Simulation summary

Crystal & Space group & Method & Result \\
\hline
InSrBa$_{2}$O & P4/mmm, tetragonal & GGA-PBEsol & C$_{33}$ 65.07 GPa; C$_{44}$ 26.68 GPa; intraband plasma frequency ω$_{p}$ (isotropic average) 2.938 eV; bare in-plane plasma frequency ω$_{p}$,ab 2.795 eV; Drude plasma energy ħω_p along the c axis 3.205 eV; ρ × λ (directional average) 21.47 10⁻¹⁶ Ω m² \\
GaSnNaF$_{6}$ & P3, trigonal & r²SCAN+rVV10 & C$_{33}$ 40.66 GPa; C$_{44}$ 13.23 GPa; ν (Hill average) 0.270; longitudinal sound speed in the polycrystalline material 3.532 km/s; transverse elastic wave velocity in the polycrystal 1.984 km/s; Debye temperature from elastic wave velocities 279.2 K \\
Rb$_{6}$OPo$_{2}$ & P$\bar{3}$m1, trigonal & GGA-PBEsol & C$_{33}$ 23.44 GPa; C$_{44}$ 7.50 GPa; ν (Hill average) 0.252; longitudinal sound speed in the polycrystalline material 2.366 km/s; transverse elastic wave velocity in the polycrystal 1.363 km/s; Debye temperature from elastic wave velocities 134.2 K \\
BiNi$_{5}$Te$_{2}$ & I4/mmm, tetragonal & rVV10 & C$_{33}$ 64.18 GPa; C$_{44}$ 24.44 GPa; ν (Hill average) 0.316 \\
AgLi$_{2}$PO$_{4}$ & I$\bar{4}$2m, tetragonal & GGA-PBEsol & C$_{33}$ 72.63 GPa; C$_{44}$ 42.99 GPa; ν (Hill average) 0.318; longitudinal sound speed in the polycrystalline material 5.378 km/s; transverse elastic wave velocity in the polycrystal 2.781 km/s; Debye temperature from elastic wave velocities 419.4 K \\
SrCuSn & P4/nmm & GGA-PBEsol & C$_{33}$ 70.96 GPa; C$_{44}$ 17.56 GPa; intraband plasma frequency ω$_{p}$ (isotropic average) 3.943 eV; bare in-plane plasma frequency ω$_{p}$,ab 4.695 eV; Drude plasma energy ħω_p along the c axis 1.601 eV; ρ × λ (directional average) 17.86 10⁻¹⁶ Ω m² \\
Ba2NiAgN & P4/mmm & GGA-PBEsol & C$_{33}$ 202.7 GPa; C$_{44}$ 21.26 GPa; intraband plasma frequency ω$_{p}$ (isotropic average) 3.476 eV; bare in-plane plasma frequency ω$_{p}$,ab 3.002 eV; Drude plasma energy ħω_p along the c axis 4.270 eV; ρ × λ (directional average) 21.13 10⁻¹⁶ Ω m² \\
KSbTe$_{2}$ & R$\bar{3}$m, rhombohedral & GGA-PBEsol & C$_{33}$ 45.16 GPa; C$_{44}$ 19.20 GPa; ν (Hill average) 0.262; longitudinal sound speed in the polycrystalline material 3.198 km/s; transverse elastic wave velocity in the polycrystal 1.816 km/s; Debye temperature from elastic wave velocities 184.5 K \\